Computed values

Task: estimate the PBEsol result for SrPbZrTiO6 [Pmm2, No. 25] (remark: doubtful: the cell and its end members may not have kept one structure).
Answer: alloy formation enthalpy from the P4mm parent compounds Pb2ZrTiO6 and Sr2ZrTiO6 1.975 meV atom⁻¹